## anti-CdCl2-type diyttrium carbide, +1.5% (10-10) biaxial strain
BEEF-vdW results
mean density of states in a window of roughly ±0.2 eV centred on E_F: 0.897 states/eV per atom
avg. Fermi velocity v_F: 2.142 10⁵ m/s
elastic strain energy: 3.984 meV per atom
average in-plane normal stress (+ tensile, − compressive): 1.819 GPa

## Mg2CdZnTe4 in I-42m, -2% biaxial strain in the (001) plane
hybrid DFT (HSE06) results
average volume per atom: 32 Å3/atom

## monoclinic Ba4SiCl4 in No. 12
DFT-PBEsol results
unit-cell edge length a: 15.36 angstrom
b lattice parameter: 4.654 angstrom
unit-cell parameter c: 11.43 angstrom
D_calc: 3.449 g/cm^3
mean nearest-neighbour (NN) spacing: 3.131 angstrom
conventional unit cell angle β: 122.0 °

## alpha-diniobium carbide in No. 62
GAM results
mean density of states in a window of roughly ±0.4 eV centred on E_F: 0.411 states/eV per atom

## tetragonal Cu4SnSb in No. 99
DFT-PBEsol results
average volume per atom: 16 Å3/atom

## monoclinic Pd2Cu2Sn in No. 12
rev-vdW-DF2 results
mean density of states in a window of roughly ±0.2 eV centred on E_F: 0.392 states/eV per atom

## rhombohedral NaAgC2N2 in No. 166
DFT (r2SCAN) results
photon energy at which the absorption coefficient reaches 10 μm⁻¹: 2.971 eV
R(589 nm): 10.55 %
refractive index at 589 nm: 1.962
k at 589 nm: 0.000
refractive index at 193 nm: 1.717
k at 193 nm: 0.408

## cubic RhCoHgAl in No. 216, keeping the RhCoZnAl lattice
DFT (r2SCAN) results
bulk modulus B_0: 337 GPa

## monoclinic PdPtCu2O4 in No. 10, -2% axial strain in the [001] direction
optB88-vdW results
mean density of states in a window of roughly ±0.2 eV centred on E_F: 0.707 states/eV per atom

## orthorhombic Ta6NbWC4N4 in No. 42, +2% axial strain in the [010] direction
DFT-PBEsol results
calculated band gap: 0.0 eV

## rhombohedral AgAu8In3 in No. 160
DFT-PBEsol results
formation enthalpy: 0.0 eV atom⁻¹

## orthorhombic Rh6NiPt in No. 65
DFT (LDA) results
mean density of states in a window of roughly ±0.2 eV centred on E_F: 1.573 states/eV per atom
maximum spin magnetic moment on a single atom: 0.000 μ_B

## orthorhombic Ni2Cu3 in No. 71, +1% (100) biaxial strain
DFT (r2SCAN) results
calculated band gap: 0.0 eV

## monoclinic In2AlGaS4 in No. 5, at 2 gigapascals
DFT (r2SCAN) results
calculated min. direct gap: 0.867 eV

## orthorhombic GePb5C5Sn in No. 25
r2SCAN+rVV10 results
average volume per atom: 20 Å3/atom

## trigonal MgMnH6 in No. 149
hybrid DFT (HSE06) results
remark: not the ground state
net magnetization: 0.4 Bohr magnetons per atom

## monoclinic C8H10Sb2 in No. 14
r2SCAN+D3(BJ) results
remark: without LO-TO splitting
maximum zone-center phonon frequency (no LO-TO splitting): 3057 cm^-1

## trigonal W2MoSiC4 in No. 156, -1% (0001) biaxial strain
hybrid DFT (HSE06) results
calculated band gap: 0.0 eV

## rhombohedral C4Cl3CoO4Si in No. 146, at 4.5 gigapascals
HSE06+D3 results
remark: doubtful
harmonic average of the effective mass of holes over crystal directions: 6.177 m_e

## Ca2TiO4 in P4122
DFT-PBEsol results
formation enthalpy: -3.2 eV atom⁻¹

## KCoF3 in P4/mmm
DFT-PBEsol results
net magnetization: 0.0 Bohr magnetons per atom

## Hg4Zn4SeSTe6 in P1, +2.4% biaxial strain in the (001) plane
DFT-PBEsol results
calculated band gap: 0.0 eV

## tetragonal OsPt6Ni in No. 123
DFT (LDA) results
formation enthalpy: 0.0 eV atom⁻¹

## rhombohedral Pd3NiSn2Sb6 in No. 148, +1.5% (10-10) biaxial strain
DFT (r2SCAN) results
unit-cell parameter c: 11.33 angstrom
D_calc: 8.143 g/cm^3
mean nearest-neighbour (NN) spacing: 2.635 angstrom
minimum distance from Sn to its nearest neighbors: 2.665 angstrom
largest Sn–ligand distance in the first coordination shell: 2.891 angstrom
perpendicular strain ε_⊥ along the (10-10) normal: -1.905 %

## triclinic HfZr2S5Te in No. 1, -2% (001) biaxial strain
r2SCAN+D3(BJ) results
harmonic average of the effective mass of holes over crystal directions: 0.359 m_e
elastic strain energy: 9.471 meV per atom
average in-plane normal stress (+ tensile, − compressive): -3.153 GPa

## tetragonal Y6In3O2 in No. 139, +0.8% (001) biaxial strain
r2SCAN+D3(BJ)-ATM results
mean density of states in a window of roughly ±0.4 eV centred on E_F: 0.465 states/eV per atom
elastic strain energy: 1.133 meV per atom
average in-plane normal stress (+ tensile, − compressive): 1.006 GPa

## tetragonal Pb2ZrO4 in No. 139, at 12 gigapascals
hybrid DFT (HSE06) results
average volume per atom: 15 Å3/atom

## trigonal Fe2In3 in No. 164, -1% (0001) biaxial strain
AM05 results
net magnetization: 0.8 Bohr magnetons per atom

## tetragonal Zn2VSe4 in No. 82
DFT (r2SCAN) results
D_calc: 4.864 g/cm^3
mean nearest-neighbour (NN) spacing: 2.383 angstrom
unit-cell edge length a: 5.576 angstrom
unit-cell parameter c: 10.93 angstrom
mean distance d_avg of the 4 nearest atoms from the V site: 2.353 angstrom

## tetragonal Au2CoSn in No. 123
TM results
remark: doubtful: it relaxed to a cell whose proportions differ from the given one's by over 8%
net magnetization: 0.5 Bohr magnetons per atom

## Ba6Ni5O15 in R32
DFT (r2SCAN) results
average volume per atom: 14 Å3/atom

## orthorhombic CaCuO2 in No. 65
PBEsol+DMFT results
calculated band gap: 1.2 eV
expt.: CaCuO2 (P4/mmm): band gap = 1.5 eV